Computed values

Compound  Symmetry  System  Functional  Remark  Result
tetragonal Ni2AuIn(100)  I-4m2, No. 119  3.8 Å film  DFT-LDA  -  work function 4.53 eV
tetragonal TiNiGe2  P4/nmm, No. 129  -  DFT (PBEsol)  -  density of states within about 0.2 eV of the Fermi level 0.753 states/eV per atom
BaCF  C2/m  B substituting for C, 1 in 8  PBEsol+D3(BJ)  doubtful: it includes the strain energy of another functional's geometry  substitution energy 2.08 eV
Sn3Se4  C2/m  (001) surface, 18.6 Å film  r2SCAN+rVV10  -  surface energy 0.56 J/m2
cubic MgScCuZn  F-43m, No. 216  neutral Zn antisite on the Sc site, 32-atom cell  r2SCAN meta-GGA  -  density of states within about 0.4 eV of the Fermi level 0.501 states/eV per atom
TlGeSbBr6  P312  (11-20) surface, 7.1 Å film  N12  doubtful: the cells may differ in a second way, such as a distortion that only some of them made, so their differences needn't come from the stated change  theoretical band gap 2.54 eV
rhombohedral Tl2ZrBr6  R-3, No. 148  two-dimensional crystal, 2 layers  r2SCAN+rVV10  -  cleavage energy 0.27 J/m2
ZrP2O6F2  -  neutral missing F atom in a sheet, 33-atom cell  r2SCAN+D3(BJ)-ATM  doubtful  electron affinity 4.12 eV
orthorhombic Ca2Pt3PdSi4  C222, No. 21  neutral Pd antisite on the Ca site, 30-atom cell  SG4  -  density of states within about 0.4 eV of the Fermi level 0.431 states/eV per atom
tetragonal NiAuZn6  P4/mmm, No. 123  neutral missing Au atom, 32-atom cell  HSE06 hybrid DFT  -  density of states within about 0.4 eV of the Fermi level 0.240 states/eV per atom
rhombohedral Mn2AuC(11-20)  R-3m, No. 166  4.3 Å film  HSE06 hybrid DFT  -  density of states within about 0.2 eV of the Fermi level 0.191 states/eV per atom; spin polarisation near the Fermi level -18.84 %; largest spin moment on one atom 3.405 μB
Mg5ZnO6  Pmmm  N substituting for O (site 3 of 4), 1 in 24  AK13  -  net spin moment of the cell 0.996 μB; largest spin moment on one atom 0.395 μB